Computed values

crystal  space group  theory  remark  result
AgCa  Cmcm  r²SCAN  -  colour CIELAB (L*) 87; colour CIELAB (a*) 0.00; colour CIELAB (b*) 1; colour CIELAB (C*) 1
CoIrNb  P6₃/mmc  r²SCAN  -  interband ε2 (3 eV) 37; interband ε2 (5 eV) 12
Ga₄Gd₂Ge₂Rh  I4/mmm  r²SCAN  -  electrons per atom (filled shells, Ga 4s) 1.0; band centre from the Fermi level (filled shells, Ga 4s) -6.83 eV; electrons per atom (filled shells, Ga 4p) 1.9; band centre from the Fermi level (filled shells, Ga 4p) -3.96 eV; electrons per atom (filled shells, Ge 4s) 1.3; band centre from the Fermi level (filled shells, Ge 4s) -8.43 eV
Mn₃Si₄  I4/mmm  r²SCAN  -  interband ε2 (3 eV) 13; interband ε2 (5 eV) 15
Ag₂AlPdSc₄  R3̄m  r²SCAN  -  elastic constant (C11) 147 GPa; elastic constant (C12) 77.1 GPa; elastic constant (C13) 56.4 GPa; elastic constant (C33) 170 GPa; elastic constant (C44) 34.9 GPa; elastic constant (C14) -13.5 GPa
CaB5O7F3  Cmc21  r²SCAN  -  field gradient Vzz (Ca) 0.31 ×10²¹ V/m²; field gradient's asymmetry (Ca) 0.96; quadrupole coupling size (Ca) 0.305 MHz; highest NQR line (Ca) 0.059 MHz
Fe₄Si₇Zr₄  I4/mmm  r²SCAN  metallic, and in good metals electrons carry most of the heat  bulk over shear modulus 1.36; longitudinal sound speed 7.19 km/s; transverse sound speed 4.38 km/s; mean sound speed 4.84 km/s; Debye temperature 593 K; minimum lattice thermal conductivity 1.5 W/(m K)
La6Pd2N  P21/c  r²SCAN  -  electrons per atom (filled shells, N 2p) 3.9; band centre from the Fermi level (filled shells, N 2p) -3.24 eV
CaPdAl3  I4mm  r²SCAN  -  reflectance (450 nm) 51 %; reflectance (550 nm) 64 %; reflectance (633 nm) 70 %; reflectance (650 nm) 70 %
As₂K₄Ni  R3̄m  HSE  -  calculated band gap 1.7 eV
Ge₅Sr₃  P6̄2m  r²SCAN  -  mean Bader charge (Sr) 1.37 e; mean Bader charge (Ge) -0.82 e
Tl2RuCl2F4  P-1  r2SCAN shifted to the HSE06 gap  -  refractive index at 589 nm (at 59° from c) 1.66; refractive index at 589 nm (at 6° from b) 1.86; refractive index at 589 nm (at 21° from a) 1.90
Ca₂MoNbO₆  C2/m  r2SCAN+U  -  electron effective mass 0.95 m_e
Cl₅K  Cm  r2SCAN+rVV10 shifted to the HSE06 gap  -  onset of direct absorption at 1 per μm 3.91 eV; calculated onset above band gap 0.25 eV; onset of direct absorption at 10 per μm 4.29 eV; direct absorption at 589 nm 0.00 per μm; efficiency of an ideal solar cell 0.5 μm thick by direct absorption 0.1 %
BaBi₄In  F4̄3m  r2SCAN+rVV10  -  mean Bader basin volume (Ba) 30.4 Å³; mean Bader basin volume (In) 34.2 Å³; mean Bader basin volume (Bi) 35.6 Å³
Hf4ZnGaC2  P-6m2  r²SCAN  -  absorption of a small sphere in water (400 to 700 nm) 18 μm²/μm³; absorption of a small sphere in water (700 to 1350 nm) 6.2 μm²/μm³